{"formula": "Ti3Se5S", "sg": "P31m", "xc": "MACE-MPA-0 (machine-learned potential)", "remark": "doubtful: it includes the strain energy of another functional's geometry", "alloy formation enthalpy from the P-3m1 parent compounds TiSe2 and TiS2 [meV per atom]": -9.788}